Crystal & Symmetry & Theory & Result \\
\hline
BaYBO4 & P21/m & r²SCAN & hole mass (along b) 1.0 m_e; hole mass (at 11° from a) 7.7 m_e; hole mass (at 11° from the normal to the ab plane) 19 m_e \\
bismuth cadmium indium chloride BiCdInCl6 & P-31c & r2SCAN+rVV10 & hole mass (in the ab plane) 1.5 m_e; hole mass (along c) 0.70 m_e \\
La2O2(O2) & Amm2 & r²SCAN & hole mass (along a) 0.95 m_e; hole mass (along c) 1.8 m_e; hole mass (along b) 2.3 m_e \\
K2(HF)4(HF2)F & P21/c & r²SCAN & hole mass (along c) 22 m_e \\